We ran PBEsol on HSE06 geometries on Ca on Ga's site next to Mn on Ga's site in wurtzite GaN (P63mc) (charge +1, spin 1, about Cs symmetry, nucleus: Ga with 4 N at 1.93 to 2.07 Å, 3.17 Å from the atom with the most spin) (remark: the isotropic part lacks core polarization) and found that its isotropic ⁶⁹Ga hyperfine coupling a is 26.6 MHz and its axial ⁶⁹Ga hyperfine coupling b (A∥ = a + 2b) is 1.94 MHz. We ran PBEsol on HSE06 geometries on Ta_{Ga} in monoclinic Ga2O3 (charge +1, spin 1/2, on the Ga site with 6 O at a mean 2.00 Å, about Cs symmetry, nucleus: Ga with 4 O at 1.82 to 1.89 Å, 3.49 Å from the atom with the most spin, mean of 2 alike) (remark: sensitive to the k-mesh; rough, as it's sensitive to the k-mesh; the isotropic part lacks core polarization) and found that its isotropic ⁶⁹Ga hyperfine coupling a is 6.63 MHz and its axial ⁶⁹Ga hyperfine coupling b (A∥ = a + 2b) is 0.25 MHz.